DFT results

We ran GGA-PBE on In_Al[0] in InAlAsSb (R3m, no. 160) (periodic cell with 28 atoms) and found that its mean radial shift ⟨Δr⟩ of the defect's first neighbours (negative if inward) is 0.150 Å and its maximum atomic displacement in the host lattice is 0.164 Å.

We ran GGA-PBEsol on Ni2GeSi(1 0 0) (P2_1, no. 4) (9.2 Å slab) and found that its work function φ is 4.68 eV.

When InAlSe3(11-20) (R3c, no. 161) (13.3 Å slab) is calculated with HSE06@PBE, the VBM depth below vacuum is 6.46 eV.

We ran GGA-PBEsol on the (010) surface of ScInAlN3 (Imm2) (4.5 Å film) and found that its VBM depth below vacuum is 4.38 eV.

When NiIn2O4 spinel is calculated with GGA-PBEsol, the ρ_calc is 6.640 g/cc, the average nearest-neighbor distance ⟨dNN⟩ is 2.044 Å, the lattice constant a is 8.900 Å and the average distance from Ni to its 4 nearest neighbors is 1.985 Å.

When a nanosheet of SbNbS4 (P2/m, no. 10) (3-layer) is calculated with PBE+D3(BJ), the density of states within about 0.2 eV of the Fermi energy is 0.176 states/eV per atom.

When MnFe3(11-20) (P-6m2, no. 187) (4.9 Å slab) is calculated with GGA-PBEsol (remark: doubtful: the cells may differ in a second way, such as a distortion that only some of them made, so their differences needn't come from the stated change), the density of states within about 0.2 eV of the Fermi energy is 1.894 states/eV per atom.

We ran r²SCAN on manganese aluminate spinel (Fd-3m, no. 227) and found that its maximum site-projected spin moment is 4.440 Bohr magnetons. In the lab, it shows an ordered moment of 3.7 μB (spinel, for Mn, neutron diffraction).

When Bi_Ca (next to 2 Se and 4 Te) in Ca4Te3Se (Pm-3m, no. 221) (12.5% Bi substitution) is calculated with GGA-PBEsol, the lattice constant a is 6.243 Å, the average distance from the dopant site to its 6 nearest neighbors is 3.186 Å and the volume change per atom is 1.875 %.

We ran LDA on silver sulfide(1 0 0) (P4_32_12, no. 96) (4.5 Å slab) and found that its electron affinity is 4.80 eV. Measurements on Ag2S (P21/c) find an electron affinity of 3.66 eV.

We ran vdW-DF2 on Au_Ni in titanium nickel tin (I-4m2, no. 119) ((001)-oriented, in-plane biaxial strain of +0.75%, 1 of 8 sites doped) (remark: doubtful: it includes the strain energy of another functional's geometry) and found that its substitution energy is 1.40 eV.

When a nanosheet of NbMoSe4 (Cm, no. 8) (2-layer) is calculated with LDA, the work function φ is 5.80 eV.